At the GGA-PBEsol level, the yttrium scandium indium nitride YScIn2N4 in Imma, No. 74 (Imma order with 62% unlike pairs) shows a ΔE vs. Cmmm order of -3.081 meV atom⁻¹. According to PW91, the yttrium aluminum nitride Y3AlN4 in Cmmm, No. 65 (Imma order) (remark: doubtful: it includes the strain energy of another functional's geometry) has a ΔE vs. Cmmm order of 0.008 meV atom⁻¹. According to GGA-PBEsol, the lanthanum scandium nitride LaSc3N4 in Cmmm, No. 65 (Imma order with 42% unlike pairs) (remark: doubtful: it includes the strain energy of another functional's geometry) has a ΔE vs. Cmmm order of -0.001 meV atom⁻¹. At the r²SCAN level, VW intermetallic in Pm-3m, No. 221 (remark: doubtful: it includes the strain energy of another functional's geometry) shows a ΔE vs. Cmmm order of -2.210 meV atom⁻¹. At the GGA-PBEsol level, ordered Hf0.25Ti0.75O2 in Imm2, No. 44 (remark: doubtful: it includes the strain energy of another functional's geometry) shows a ΔE vs. Cmmm order of -0.554 meV atom⁻¹. At the GGA-PBE level, the yttrium indium nitride YInN2 in P2_1/m, No. 11 (remark: doubtful: it includes the strain energy of another functional's geometry) shows a ΔE vs. Cmmm order of 1.759 meV atom⁻¹. According to PW91, TiNb in Pm-3m (remark: doubtful: it includes the strain energy of another functional's geometry) has a ΔE vs. Cmmm order of 40.34 meV atom⁻¹. At the r²SCAN level, W2TeO9 in Imma, No. 74 (Imma order with 44% unlike pairs) (remark: doubtful: it includes the strain energy of another functional's geometry) shows a ΔE vs. Cmmm order of -6.242 meV atom⁻¹. At the HSE level, ordered Mg0.75Zn0.25F2 in Imm2, No. 44 (remark: doubtful: it includes the strain energy of another functional's geometry) shows a ΔE vs. Cmmm order of 0.253 meV atom⁻¹. At the GGA-PBE level, ordered Sn0.25Si0.75O2 in Imm2, No. 44 (remark: doubtful: it includes the strain energy of another functional's geometry) shows a ΔE vs. Cmmm order of 3.596 meV atom⁻¹. According to GGA-PBEsol, NbW intermetallic in I4_1/amd, No. 141 (remark: doubtful: it includes the strain energy of another functional's geometry) has a ΔE vs. Cmmm order of 0.377 meV atom⁻¹. According to PET-OMat-S (machine-learned potential), CsCl-type TaW has a ΔE vs. Cmmm order of -29.78 meV atom⁻¹.